Calculated properties

At the PET-OMat-S (machine-learned potential) level, ordered Ta₀.₅Nb₀.₅P (Pmm2, #25) (biaxial ε∥ = -1.5%, (010) plane) shows a lowest optical phonon at the zone centre (negative if imaginary) of 79.00 cm⁻¹.

According to DFT-PBEsol, CuAuCdGeS3Te (P1) (at 4 GPa) has a lowest optical phonon at the zone centre (negative if imaginary) of 33.97 cm⁻¹.

At the DFT-PBEsol level, Be₂Mg₂SeTe₃ (P4̄m2, #115) shows a lowest optical phonon at the zone centre (negative if imaginary) of 31.83 cm⁻¹, a mean electronic relative permittivity of 6.465 and a long-wavelength refractive index (mean over directions) of 2.543.

At the DFT-PBEsol level, Mg₃Te₂S (Cc, #9) (at a pressure of 0.5 GPa) shows a lowest optical phonon at the zone centre (negative if imaginary) of 40.19 cm⁻¹, a mean electronic relative permittivity of 5.309 and a long-wavelength refractive index (mean over directions) of 2.304.

According to r2SCAN+D3(BJ), PS (C2/c) has a lowest optical phonon at the zone centre (negative if imaginary) of 18.03 cm⁻¹.

At the DFT-r2SCAN level, SnGe (C2/m) (at 4 GPa) shows a lowest optical phonon at the zone centre (negative if imaginary) of 39.84 cm⁻¹.

According to PET-MAD-S 1.6+D3(BJ) (machine-learned potential), RhBr3 (C2/m) (at 2 GPa) has a lowest optical phonon at the zone centre (negative if imaginary) of 78.10 cm⁻¹.

According to DFT-r2SCAN, Nb3IrPd2 (P4/mmm) has a lowest optical phonon at the zone centre (negative if imaginary) of 72.19 cm⁻¹.